r²SCAN+rVV10//rev-vdW-DF2 predicts that the reaction Ir(C2H4)2(acac)(g) + 16 H2O(g) → Ir(s) + 9 CO2(g) + 47/2 H2(g) (acac: acetylacetonate) (remark: this method missed its lab check, putting depositions too far uphill) has an electronic reaction energy of 9.29 eV, a reaction free energy with each gas at 1 bar (200 °C) of -2.96 eV, a reaction free energy with each gas at 1 bar (300 °C) of -4.64 eV and a reaction free energy with each gas at 1 bar (400 °C) of -6.38 eV.

RPBE//rev-vdW-DF2 predicts that the reaction Ru(CH2CHCHCH2)(PhEt)(g) + 11/3 O3(g) → Ru(s) + PhEt(g) + 4 CO2(g) + 3 H2O(g) (PhEt: ethylbenzene) (remark: this method missed its lab check, putting depositions too far uphill) has an electronic reaction energy of -29.46 eV, a reaction free energy with each gas at 1 bar (200 °C) of -31.61 eV, a reaction free energy with each gas at 1 bar (300 °C) of -32.09 eV and a reaction free energy with each gas at 1 bar (400 °C) of -32.57 eV.